Calculated properties

Crystal	System	Functional	Remark	Heaped or upright form energy, taken relative to the flat-lying form [eV]
adsorbed niobium cluster of 5 atoms on clean TiC(100)	unreacted with the surface	r2SCAN+rVV10	this method missed its lab check	0.55
cluster of 3 Sb atoms on Rh(111)	unreacted with the surface	RPBE	the same calculation in r2SCAN+rVV10 missed its lab check	2.76
a 4-atom In cluster on bare Ge(100), with buckled dimers (p(2×2))	unreacted with the surface	DFT-PBEsol	the same calculation in r2SCAN+rVV10 missed its lab check; may include a change of the surface itself	1.32
Ni2 cluster adsorbed on monolayer MoTe₂	unreacted with the surface	rev-vdW-DF2	the same calculation in r2SCAN+rVV10 missed its lab check; an atom lies within the surface; rests on an intact structure that is metastable against reacting with the surface; the flat form isn't level	-0.04
Co_4 cluster on the clean m-WO₃(001) surface	unreacted with the surface	r2SCAN+rVV10	this method missed its lab check; an atom lies within the surface; the heaped form may be barely stable, or a saddle	0.21
cluster of 3 Ru atoms on α-cristobalite SiO₂(101) terminated by 2.4 OSi(CH3)3 and 2.4 OH groups per square nanometer	unreacted with the surface	r2SCAN+rVV10	this method missed its lab check; may include a change of the surface itself; an atom lies within the surface; rests on an intact structure that is metastable against reacting with the surface; the flat form isn't level	-0.02
Au_4 on hydroxylated monoclinic HfO₂(-111) (2.3 terminal, 2.3 bridging OH per nm²)	unreacted with the surface	rev-vdW-DF2	the same calculation in r2SCAN+rVV10 missed its lab check	0.36
adsorbed antimony cluster of 3 atoms on clean GaAs(110)	unreacted with the surface	rev-vdW-DF2	the same calculation in r2SCAN+rVV10 missed its lab check	0.62
cluster of 3 In atoms on the clean β-Mo₂N(001) surface	unreacted with the surface	DFT-PBEsol	the same calculation in r2SCAN+rVV10 missed its lab check	0.75
Ti6 cluster adsorbed on monolayer MoSe₂	unreacted with the surface	rev-vdW-DF2	the same calculation in r2SCAN+rVV10 missed its lab check; rests on an intact structure that is metastable against reacting with the surface	-1.27
cluster of 4 Al atoms on a single layer of 1T-SnS₂	unreacted with the surface	DFT-PBEsol	the same calculation in r2SCAN+rVV10 missed its lab check; rests on an intact structure that is metastable against reacting with the surface; the flat form isn't level	0.62
Mn_2 on F-terminated TiN(111), F filling every site of the next N layer	unreacted with the surface	DFT-PBEsol	the same calculation in r2SCAN+rVV10 missed its lab check; its magnetic state differs between methods; an idealized termination	-0.02
Co_3/α-MoO₃(010) (clean surface)	unreacted with the surface	rev-vdW-DF2	the same calculation in r2SCAN+rVV10 missed its lab check; may include a change of the surface itself; an atom lies within the surface	0.15